1. intermetallic MgV2Pd9 (space group P4/mmm): r²SCAN (remark: metallic, and in good metals electrons carry most of the heat) Pugh's ductility index (B/G) 2.53, longitudinal acoustic velocity 5.02 km/s, transverse acoustic velocity 2.55 km/s, average elastic wave velocity v_m 2.86 km/s, characteristic Debye temperature Θ 347 K, amorphous limit of the lattice thermal conductivity 0.94 W/m·K